Simulation summary

| Formula | Symmetry | System | experiment | Theory | Ionization energy [eV] |
|---|---|---|---|---|---|
| cubic cesium iodide | - | (110) slab, t_film = 9.9 Å | CsI (Pm-3m): ionisation energy 6.45 eV (photoelectric threshold) | HSE06@PBE | 5.57 |
| trigonal Sn2GeSe6 | P-31m, trigonal | sheet, number of layers: 1 | - | DFT (PBE) | 5.82 |
| rhombohedral lanthanum oxyfluoride | - | (11-20) slab, t_film = 4.0 Å | - | WC | 4.86 |
| AlSb (aluminum antimonide) | - | (110) slab, t_film = 19.6 Å | ionisation energy 5.15 eV (single crystal, (110) face, photoelectric threshold) | DFT (r2SCAN) | 5.06 |
| tetragonal BaSrBiCl | P4/mmm, tetragonal | (110) slab, t_film = 6.6 Å | - | PBE+D3(BJ) | 3.30 |
| RbTiPBr2 | P-6m2 | (11-20) surface, 6.3 Å film | - | DFT (PBE) | 4.40 |
| monoclinic PbSnBr4 | C2/m, monoclinic | sheet, number of layers: 1 | - | DFT (LDA) | 6.75 |
| reidite (ZrSiO4) | I41/a | (001) surface, 10.6 Å film | - | DFT (PBE) | 7.36 |